Calculated properties

1. splitting of Rh(CH2CHCH2)3* into Rh(CH2CHCH2)2* and CH2CHCH2* on the (211) face of rhodium with preadsorbed oxygen at 7.9 × 10¹⁴ cm⁻², 1.78 nm² cell: r2SCAN+rVV10//rev-vdW-DF2 (remark: the same calculation in rev-vdW-DF2 missed its lab check on clean surfaces' barriers; the slab's lower magnetic state isn't used; it binds differently on the clean surface; the clean surface's value is doubtful) TS energy shift, covered minus clean surface, gas-referenced 2.55 eV
2. CH3CH2OH(ads) → CH3CHOH(ads) + H(ads) on MeCp-covered Ru(0001) (1.9 MeCp/nm²), 1.59 nm² cell: rev-vdW-DF2 (remark: this method missed its lab check on clean surfaces' barriers; the clean surface's cell may differ in width) TS energy shift, covered minus clean surface, gas-referenced 0.35 eV
3. the reaction CH3CH(CH3)OH* → CH3C(CH3)OH* + H* on Mo(110) precovered with 4.5 N(CH3)2 per nm², 1.12 nm² cell: rev-vdW-DF2 (remark: this method missed its lab check on clean surfaces' barriers; the layer rearranges into a higher form than its reference, and a lower one may exist; it binds differently on the clean surface) TS energy shift, covered minus clean surface, gas-referenced 1.61 eV
4. reaction Ir(MeCp)(cod)* → Ir(cyclo[CCH2CH2CHCHCH2CH2CH])(MeCp)* + H* on Ir(111) precovered with 3.7 NH per nm², 1.61 nm² cell, cod: 1,5-cyclooctadiene: RPBE//rev-vdW-DF2 (remark: the layer has a lower arrangement that the search missed; the search may have missed a lower arrangement of the layer; it binds differently on the clean surface; the clean surface's value is doubtful) TS energy shift, covered minus clean surface, gas-referenced 0.02 eV